When trigonal Ga$_{3}$AlPAs$_{3}$ (P3m1) is calculated with r²SCAN, the electron effective mass is 0.16 m_e. When triclinic C$_{12}$H$_{12}$N$_{2}$S$_{2}$ (P-1) (at 3 GPa) is calculated with r²SCAN+rVV10, the electron effective mass is 1.02 m_e. When C2H9N4Te4P (Cc) (at 2.5 GPa) is calculated with PET-OMat-S+D3(BJ) (machine-learned potential), the softest optical mode frequency at q = 0 (negative if unstable) is 19.97 cm-1. We ran DD-RSH-CAM+SOC on triclinic C$_{8}$H$_{6}$Br$_{4}$ (P-1) (at 8 GPa) and found that its theoretical minimum direct band gap is 4.782 eV. We ran r²SCAN on ScAlO3 perovskite (Pnma) and found that its ΔH$_{f}$ is -3.62 eV per atom. When triclinic Ag$_{5}$Al$_{4}$ (P-1) (+0.75% uniaxial strain along [001]) is calculated with AM05, the electronic density of states near the Fermi level (within about 0.2 eV) is 0.218 states/eV per atom. We ran PET-OMAD-S (machine-learned potential) on La2Cu2PbSn (P-6m2) and found that its ΔH$_{f}$ is -0.53 eV per atom. When orthorhombic BaCaMg$_{4}$Sb$_{4}$ (Cmme) is calculated with HSE06, the cell parameter a is 6.350 Å, the lattice constant b is 14.61 Å, the unit-cell parameter c is 12.68 Å, the mass per unit volume is 4.303 g/cc and the average nearest-neighbor distance is 2.998 Å.